First-principles data

CuAl2 (I4/mcm, No. 140), freestanding 1.12-nm-thick (101)-oriented thin film, 18 atomic planes, both surfaces ending in Al 0.34 Å above the adjacent Cu plane as cut, ordered H overlayer adsorbed on the upper surface at a coverage of 4.3 atoms nm⁻² by RPBE on rescaled r²SCAN geometries → DOS at EF per conductor atom 0.367 states/(eV atom)
CoSi2 (Fm-3m), randomly placed Ga atoms on Si sites, 2.9 per 100 lattice sites, or 4% of the Si sites by LDA on PBEsol geometries → DOS at EF 0.37 states/(eV atom)
amorphous Ru36Mo54N10 (a-Ru36Mo54N10), quenched from the melt by r²SCAN on PBEsol geometries (remark: a learned potential made the glass) → DOS at EF 0.76 states/(eV atom)
amorphous Ta60N15O25, melt-quenched by LDA on PBEsol geometries (remark: a learned potential made the glass) → DOS at EF 0.45 states/(eV atom)
TaSi2 (P6222), free-standing 0.22 nm thick (0001) film, 1 atomic layer by r2SCAN (remark: the relaxation wasn't fully converged; magnetic here, unlike the bulk, perhaps spuriously; the density wasn't fully converged) → DOS at EF 1.17 states/(eV atom)
OsSi (Pm-3m, No. 221), freestanding 1.52-nm-diameter nanowire oriented along the [100] direction, wire stoichiometry Os21Si21, 42 atoms in the 1D unit cell by PBEsol on rescaled r²SCAN geometries → DOS at EF 0.492 states/(eV atom)
Ti (P63/mmc), free-standing 0.67 nm thick (10-11) film, 6 atomic layers, both faces Ti-terminated and cut 0.37 Å above the next layer by r2SCAN (remark: magnetic here, unlike the bulk, perhaps spuriously; functionals differ widely on its moments) → DOS at EF 0.818 states/(eV atom)
ZrN (Fm-3m, No. 225), freestanding 1.78-nm-thick (110)-oriented thin film, number of atomic layers N = 11 by PBEsol on rescaled r²SCAN geometries → DOS at EF 0.442 states/(eV atom)
TaN (Fm-3m, No. 225), freestanding 0.38-nm-thick (111)-oriented thin film, 3-layer slab, Ta-terminated on both sides by PBEsol on rescaled r²SCAN geometries → DOS at EF 0.408 states/(eV atom)
Al3Ti (I4/mmm, No. 139), freestanding 0.91-nm-thick (112)-oriented thin film, D0₂₂ structure, 4 atomic layers by PBEsol on rescaled r²SCAN geometries (remark: functionals differ widely on its moments) → DOS at EF 0.524 states/(eV atom)
Co (P63/mmc), free-standing 2.98 nm thick (10-10) film, 28 atomic layers, both faces Co-terminated and cut 0.71 Å above the next layer by RPBE on rescaled PBEsol geometries (remark: a lower magnetic state may have been missed) → DOS at EF 0.928 states/(eV atom)
Os2Al3 (I4/mmm, No. 139), freestanding 0.44-nm-diameter nanowire oriented along the [110] direction, wire stoichiometry Al3Os2, 5 atoms in the 1D unit cell by PBEsol on rescaled r²SCAN geometries (remark: partly reconstructed from the ideal cut) → DOS at EF 0.526 states/(eV atom)
Ru2Al3 (I4/mmm, No. 139), freestanding 0.87-nm-thick (110)-oriented thin film, number of atomic layers N = 4 by PBEsol + non-self-consistent spin-orbit coupling on rescaled r²SCAN geometries → DOS at EF 0.459 states/(eV atom)
ScAl (Pm-3m), free-standing 1.36 nm diameter [110] nanowire, 36 atoms per repeat, as Al18Sc18 by PBEsol on rescaled r²SCAN geometries (remark: functionals differ widely on its moments) → DOS at EF 0.598 states/(eV atom)
Ta2N (P-3m1, No. 164), freestanding 1.96-nm-thick (0001)-oriented thin film, 12 atomic layers, Ta termination top and bottom, bulk-truncated d12(Ta–N) = 1.26 Å by RPBE on rescaled r²SCAN geometries → DOS at EF 0.474 states/(eV atom)
RhAl (Pm-3m, No. 221), random substitution of rhodium by tungsten, 6.1 defects per 100 lattice sites, i.e. 12% of the Rh sublattice by r²SCAN on PBEsol geometries → DOS at EF 0.27 states/(eV atom)